AlP (P63mc), at 10 gigapascals by PBE0@PBE → theoretical minimum vertical band gap 4.253 eV [experiment: AlP (zincblende, F-43m) at ambient pressure: smallest direct gap 3.62 eV (298 K)]